First-principles data

Σ41 (540)[001] symmetric tilt grain boundary in fcc Au by r2SCAN (remark: may depend on the cell's size) -> distance of closest approach between Au atoms 2.69 Å